First-principles data

Calculations on Ta substituting for Nb in NbMoSe2Te2 (P-6m2) (1 in 4) with rVV10 yield a substitution energy E_sub of 0.17 eV.

With PET-OMAD-S (machine-learned potential), we obtain for P_Sn (site 1 of 2) in SnGe₄ (Cm) (sublattice concentration 1/6) a substitution energy E_sub of 0.09 eV.

With DFT-LDA, we obtain for Ta_W in WMoS₃Se (P3m1) (sublattice concentration 1/4) (remark: doubtful: it includes the strain energy of another functional's geometry) a substitution energy E_sub of -0.76 eV.

Calculations on N_C (next to 3 Si and 1 Ta) in TaSiC₂ (P3m1) (sublattice concentration 1/18) with DFT (PBE) yield a substitution energy E_sub of -1.04 eV.

With PET-OMat-S (machine-learned potential), we obtain for In_Cd in MgCdSn₂O₆ (R3) (sublattice concentration 1/4) a substitution energy E_sub of -0.40 eV.

With optB86b-vdW, we obtain for Al_Ge in tungsten digermanide (I4/mmm) (sublattice concentration 1/18) (remark: doubtful: it includes the strain energy of another functional's geometry) a substitution energy E_sub of -0.60 eV.

With PBE+D3(BJ), we obtain for Sb_Se in Rb₅CuSe₃ (P31m) (sublattice concentration 1/9) (remark: doubtful: it includes the strain energy of another functional's geometry) a substitution energy E_sub of 2.57 eV.

Calculations on Bi_Te (next to 1 Cd and 3 Hg) in Cd₂HgSTe₂ (P3m1) (sublattice concentration 1/8) with DFT-LDA (remark: doubtful: it includes the strain energy of another functional's geometry) yield a substitution energy E_sub of 1.21 eV.